- MnFe3Co10 [Pm]: DFT-PBEsol (remark: doubtful) formation energy 0.0 eV per atom
- cubic manganese fluorotitanate [Fm3̄m]: DFT-PBEsol calculated widest gap near the Fermi level 1.114 eV, calculated gap between filled and empty levels 1.114 eV
- tetragonal Ba₇Bi₃O₂ [I4/mmm], neutral O monovacancy, supercell size: 24 atoms: DFT-r2SCAN mean outward shift of the defect site's first shell of neighbours 0.095 Å, largest shift of a host atom 0.194 Å
- rhombohedral PdPbF₆ [R3̄], O-for-F substitution, 1 out of 24: vdW-DF-cx (remark: doubtful: it includes the strain energy of another functional's geometry) substitution energy 2.6 eV
- tetragonal Co₃Ni₂Si₁₀ [I4/mmm], Zn-for-Si substitution (site 1 of 3), doped with 10% zinc: DFT-PBEsol density of states within about 0.4 eV of the Fermi level 0.349 states/eV per atom
- hexagonal Y₂PdAs₂ [P6₃mc], (112̄0)-oriented surface, 6.4 Å thin film: DFT-HSE06 calculated smallest direct gap 0.457 eV
- Cd4SnSe5 [I4/mmm], (001) surface, 14.2 Å film: DFT-HSE06 calculated band gap 0.0 eV
- HfSnO₄, (001) surface slab, about 10 Å thick, orientation given in the ordered crystal's axes, with sulfur in place of the outermost oxygen: DFT-PBEsol calculated smallest direct gap 1.129 eV
- tetragonal Ti₈GaC₄ [I4/m], neutral native C interstitial, supercell size: 26 atoms: HISS density of states within about 0.4 eV of the Fermi level 0.335 states/eV per atom
- trigonal HgZn₃S₄ [P3m1], (112̄0)-oriented surface, 7.7 Å thin film: HISS calculated smallest direct gap 3.316 eV
- PdTl2F6 [Fm-3m], Ge substituting for Tl, 1 in 8: DFT-PBEsol substitution energy 0.5 eV
- orthorhombic yttrium orthoscandate [Pnma], (001)-oriented surface, 10.8 Å thin film: DFT-HSE06 calculated band gap 4.9 eV [expt.: YScO3 (amorphous): band gap 6.0 eV (film)]
- monoclinic KLaSiS₄ [P2₁], Ca-for-K substitution, 1 out of 4: DFT-r2SCAN calculated widest gap near the Fermi level 2.868 eV, calculated gap between filled and empty levels 0.000 eV
- tetragonal Sc₂PdAu [P4/mmm], Hf-for-Sc substitution, 1 out of 16: DFT-r2SCAN density of states within about 0.4 eV of the Fermi level 0.701 states/eV per atom
- TaNiSi [P-62m], neutral Ni vacancy, 27-atom cell, from the pure elements: DFT-r2SCAN formation energy 2.2 eV
- hexagonal CaAl₂Si₂ [P6₃/mmc], Ge-for-Si substitution, 1 out of 12: r2SCAN+SOC density of states within about 0.4 eV of the Fermi level 0.144 states/eV per atom
- CdHgZn2TeSe3 [Pm]: DFT-HSE06 calculated band gap 0.8 eV
- orthorhombic germanous oxide [Imm2], 2D form, 2-layer-thick film: DFT (LDA) electron affinity 3.4 eV
- Ca3Mg3In2Ga, (10-10) film, about 14 Å thick (on the ordered crystal's own axes), with Sr for the outermost Ca: HISS (remark: doubtful) density of states within about 0.2 eV of the Fermi level 0.455 states/eV per atom
- orthorhombic BaSrMg₂Ag₂ [Fmm2]: DFT-r2SCAN density 4.504 g/cm³, mean distance to the nearest neighbour 3.085 Å, mean distance from Ba to its 9 nearest neighbours 3.630 Å, mean distance from Sr to its 9 nearest neighbours 3.553 Å
- FeCo2B [Pnma], (010) surface, 16.3 Å film: DFT-HSE06 net magnetic moment 1.5 μB per atom
- monoclinic CaY₂ZrP₄ [P2/m], neutral Y monovacancy (site 2 of 2), supercell size: 32 atoms: DFT-r2SCAN mean outward shift of the defect site's first shell of neighbours -0.032 Å, largest shift of a host atom 0.087 Å
- ReFeP [Pnma]: DFT-PBEsol (remark: without LO-TO splitting) highest zone-center phonon frequency 488 cm⁻¹
- trigonal dimagnesium silicate [P3̄m1], Pt-for-Mg substitution (site 2 of 2), doped with 25% platinum: MS-B86bl calculated gap between filled and empty levels 0.901 eV